Simulation summary

Formula  Theory  Remark  Electron barrier [eV]  Hole barrier [eV]
hexagonal C(0001)/tetragonal SrCu2O2(101)  r2SCAN+rVV10 with HSE06 band edges  this method failed a lab check: a barrier's change between two metals on one substrate  2.11  0.988
Pd2Si on CdTe(110)  r2SCAN with HSE06 band edges  this method failed a lab check: a barrier's change between two contacts on one III–V crystal; this method failed a lab check: a barrier's change between two nitrides or other such compounds on Si or Ge  0.285  0.958
3C-Ag(111)/orthorhombic Rb2S3(110)  r2SCAN+rVV10 with HSE06 band edges  this method failed a lab check: a barrier's change between two metals on one substrate  1.15  1.24
body-centered cubic Ta(100)/trigonal La2O3(0001)  r2SCAN+rVV10 with HSE06 band edges  this method failed a lab check: a barrier's change between two metals on one substrate  1.05  4.22
orthorhombic Cu3Sn(100)/rhombohedral ScBO3(10-11)  r2SCAN+rVV10 with HSE06 band edges  this method failed a lab check: a barrier's change between two metals on one substrate  2.61  3.71
NbN(100)/1L-MoSSe (Se side down) contact  r2SCAN+rVV10 with HSE06 band edges  this method failed a lab check: a barrier's change between two contacts, against spectra  0.352  1.60
B2 PrHg(111)/monoclinic CaGa4O7(100)  r2SCAN+rVV10 with HSE06 band edges  this method failed a lab check: a barrier's change between two metals on one substrate; 4f levels left out  0.107  4.38
fcc Cu(100)/cubic antiperovskite K3OI(100), fit 2  r2SCAN+rVV10 with HSE06 band edges  this method failed a lab check: a barrier's change between two metals on one substrate  0.208  2.15